aqueous oxidation of the Ge-Ge bond of GeH3-GeH3 (a cluster model of germanium) by H2SO5, +3 explicit H2O, [preassociated etchant] = 1 M, one-step oxidation
functional: LC-ωPBE-D3(BJ)/SMD//B3LYP-D4
remark: this method missed its lab check
Gibbs free energy of association of the separated reactants into the reactant complex at 25 °C: 27.5 kJ/mol
ΔGTS relative to separated reactants, 2 Ge-O bond formations, Ge-Ge scission, O-O scission and transfer of 2 H, 25 °C: 174.6 kJ/mol
free energy of the product complex with respect to the isolated reactants at 25 °C: -356.8 kJ/mol

m-zirconia, Ge–F defect pair (Ge_{Zr}–F_{i}), charge 0, spin 1/2, about C1 symmetry, nucleus: F with 3 Zr at 2.15 to 2.64 Å and 3 O at 2.40 to 2.46 Å, part of the defect, 2.4 Å from the atom with the most spin
functional: PBEsol on HSE06 geometries
remark: a lower, rearranged state exists; in a test radical the isotropic part was over 25% off the all-electron value
isotropic ¹⁹F hyperfine coupling constant: -5.54 MHz
anisotropic ¹⁹F hyperfine constant b (A∥ = a + 2b): -3.48 MHz

baddeleyite-type hafnium oxide, La–N defect pair (La_{Hf}–N_{O}), charge -1, spin 1/2, on the O site with 4 Hf at a mean 2.20 Å, about C1 symmetry, nucleus: N with 3 Hf at 2.17 to 2.24 Å and 1 La at 2.42 Å, part of the defect and with the most spin
functional: r2SCAN on HSE06 geometries
remark: this charge is never the stable one; in a test radical the isotropic part was over 25% off the all-electron value
¹⁴N isotropic hyperfine coupling constant: 42.3 MHz
nitrogen-14 anisotropic hyperfine parameter (A∥ − a)/2: 36.4 MHz

the gas-phase dissociative electron attachment e⁻ + Sn(OH)(iPr-amd) → Sn(iPr-amd) + OH⁻, iPr-amd: N,N'-diisopropylacetamidinato
functional: B2GP-PLYP-D3(BJ)//ωB97X-D3(BJ)
remark: not checked against measurements
thermodynamic threshold energy at 0 K: 2.16 eV

GaSb (space group F-43m) doped with Mg to 1.1×10²¹ cm⁻³ (6.25% substitution of Ga), periodic dopant array, charge state q = 0, cell fixed to the undoped r2SCAN+rVV10 lattice, no SOC
functional: HSE06 on r2SCAN geometries
remark: not checked against measurements
ratio of free-hole concentration to dopant concentration: 1
calculated undoped host band gap: 0.838 eV

amorphous In-Ga-O with In:Ga = 1:2, O atom (neighbours Ga at 1.82 Å (which has 3 O), Ga at 1.89 Å (5 O), In at 2.10 Å (6 O); 2.7 Å from the defect) at an O vacancy (charge 0; the missing O was bonded to 3 Ga; nearest metals Ga at 1.4 Å, Ga at 1.6 Å, Ga at 2.3 Å, In at 3.2 Å and In at 3.7 Å)
functional: r2SCAN with half a core hole
remark: such values missed their lab check; a learned potential made the glass; includes a lasting rearrangement of the glass
ΔE_onset (O K-edge XAS, relative to the same atom without the defect): -0.24 eV
ΔE_centroid (O K-edge XAS, relative to the same atom without the defect): 0.20 eV

H3PO4-promoted aqueous-phase hydrolysis of the Si-N linkage in the SiF3-NHSi(CH3)3 cluster representing SiCN, explicit solvation by 3 further H2O, 1 mol dm⁻³ etchant, by an associative mechanism
functional: LC-ωPBE-D3(BJ)/SMD//B3LYP-D4
remark: this method missed its lab check
Gibbs free energy of association of the separated reactants into the reactant complex at 25 °C: 24.7 kJ/mol
ΔG_TS1 relative to the sum of the isolated reactants (Si–O bond making, T = 25 °C): 35.5 kJ/mol
ΔG of the first intermediate (adduct) vs. separated reactants at 25 °C: 20.3 kJ/mol
free energy of the hydrogen-transfer transition state TS2 with respect to the isolated reactants at 25 °C: 20.0 kJ/mol
Gibbs free energy change from the separated reactants to the second intermediate, an adduct, at 25 °C: -25.3 kJ/mol
G(TS3, Si-O forming) − G(separated reactants) at 25 °C: -3.7 kJ/mol

aqueous GaCl2(H2O)-OGa(OH)2(H2O) + H3PO4 reaction (Ga–O cleavage, Ga2O3 cluster model), with 3 extra explicit water molecules and 1 M etchant, route where the new group first attaches to the metal
functional: ωB97M-V/C-PCM//B3LYP-D4
remark: this method missed its lab check; a structure keeps a stray imaginary mode; includes the metal's uptake of water; the metal may hold too few waters; forms with a further bridge, which can be much lower, were left out
ΔG(INT) relative to isolated reactants (bond unbroken, new metal-bound group other than H₂O, T = 25 °C): -36.8 kJ/mol

amorphous In-Ga-Zn oxide (In:Ga:Zn = 1:3:6), O atom (bonded to 2 Ga and 1 Zn; 4.00 Å from the defect) at an O vacancy holding one H (charge +1; as H on metal; the missing O was bonded to 1 Ga and 3 Zn; nearest metals Zn at 1.6 Å, Ga at 2.3 Å, Zn at 2.5 Å, Ga at 3.0 Å and Zn at 3.2 Å)
functional: r2SCAN meta-GGA
remark: not checked against measurements; a learned potential made the glass; without the cell's charged background, about 0.2 eV higher per unit of positive charge; with the core hole its sign may differ
initial-state O 1s core-level binding energy shift relative to the O average in the defect-free film: -0.05 eV
initial-state oxygen 1s core-electron binding energy minus that of the same atom without the defect: 0.06 eV

polar orthorhombic (Pca21) Hf0.5Zr0.5O2 with Sc on 3.12% of the cation sites and F on 1.56% of the anion sites, stress-free, one quasi-random Zr16Hf15ScO63F cell, single domain, axis 1 the long one and 3 along the polarization as counted from fluorite
functional: r2SCAN meta-GGA
remark: not checked against measurements
e33: -1.31 C/m2
e31: -1.84 C/m2
e32: -1.63 C/m2
e15: -0.31 C/m2
e24: 0.65 C/m2

2H-aluminum nitride, Mn-for-Al substitution (Mn_{Al}), charge +2, spin 1, about C3v symmetry, nucleus: Mn with 4 N at 1.80 to 1.81 Å, part of the defect and with the most spin
functional: PBEsol on HSE06 geometries
remark: transition-metal guests' couplings missed their lab check; the orbital term is left out, and may be large
isotropic hyperfine constant a of ⁵⁵Mn: -87.2 MHz
⁵⁵Mn anisotropic hyperfine coupling b (A∥ = a + 2b): 9.41 MHz

InGaZnO4 [P2/m], Sn on Ga's site next to Zn on Ga's site, Ga and Zn ordered in rows, charge +1, spin 1/2, about C1 symmetry, nucleus: O with 1 Ga at 1.94 Å and 2 Zn at 2.06 to 2.11 Å, with the most spin
functional: r2SCAN on HSE06 geometries
¹⁷O nuclear quadrupole coupling e²Qq/h: -6.69 MHz
spin-up minus spin-down electron count in the atom's Voronoi cell: 0.546 electrons